Computed values

| Crystal | Symmetry | System | Functional | Formation energy per atom [eV atom⁻¹] |
|---|---|---|---|---|
| Ga3Ir2CoTh3 | P-62m | non-spin-polarized | r2SCAN meta-GGA | -0.81 |
| Ga2Eu | Fd-3m | - | GGA-PBE | -0.52 |